Computed values

compound & space group & theory & result & lab value \\
\hline
SiO$_2$ & C2/c & PBEsol & density 2.74 g cm⁻³; energy relative to competing phases 30 meV/atom & SiO2 (hexagonal quartz-like): density = 2.65 g/cm³ \\
Sr6NdAl7O18 & R-3 & r2SCAN & density 4.46 g cm⁻³ & - \\
Cr$_3$Rh$_2$O$_{12}$ & Pbcn & r2SCAN+U & density 3.83 g cm⁻³ & - \\
TaV3O6 & R3 & r2SCAN+U & density 6.59 g cm⁻³; energy relative to competing phases -10 meV/atom & - \\
HgS & I4$_1$/acd & r2SCAN+rVV10 & density 8.30 g cm⁻³; cohesion energy 2.09 eV/atom & HgS (F-43m): cohesive energy = 95 kcal/mol (four-coordinate structure); HgS (trigonal, red, P3121): density = 8.1 g/cm³ (293 K) \\
BaCd$_2$Zn$_2$Se$_4$S & P$\bar{4}$m2 & r2SCAN+rVV10 & density 5.47 g cm⁻³; energy relative to competing phases 54 meV/atom; cohesion energy 3.30 eV/atom & - \\
monoclinic ZrMo$_2$O$_8$ & C2/c & vdW-DF3-opt2 & density 4.93 g cm⁻³; energy relative to competing phases 20 meV/atom & density = 4.771 g/cm³ (monoclinic, powder, X-ray density, X-ray diffraction) \\
WMo$_2$O$_6$ & P321 & r2SCAN+U & density 7.34 g cm⁻³; energy relative to competing phases 21 meV/atom & - \\
Ta$_2$GeSiAs$_2$ & P$\bar{4}$m2 & r2SCAN & density 10.28 g cm⁻³; energy relative to competing phases 24 meV/atom; cohesion energy 5.49 eV/atom; Fermi-level density of states 0.27 per eV per atom & - \\
HfZrCo$_2$Sb$_2$ & P$\bar{4}$m2 & r2SCAN & density 9.48 g cm⁻³; energy relative to competing phases 0 meV/atom; cohesion energy 5.16 eV/atom & - \\
ScIn$_{17}$N$_{18}$ & R3m & r2SCAN+rVV10 & density 6.74 g cm⁻³; energy relative to competing phases 20 meV/atom; cohesion energy 4.01 eV/atom & - \\
Ge4Te3S & C2/m & r2SCAN+rVV10 & density 5.47 g cm⁻³; energy relative to competing phases 26 meV/atom; cohesion energy 3.45 eV/atom; Fermi-level density of states 0.04 per eV per atom & - \\